Be₃Mo [R3̄m] was studied in r²SCAN, where its density equals 5.30 g/cm³, its energy above competing phases equals 11 meV/atom, its cohesive energy equals 4.51 eV/atom and its states at Fermi level equals 0.19 per eV per atom.

Au₅V [Cmmm] was studied in r²SCAN, where its density equals 16.64 g/cm³, its energy above competing phases equals 39 meV/atom, its cohesive energy equals 3.68 eV/atom and its states at Fermi level equals 0.36 per eV per atom.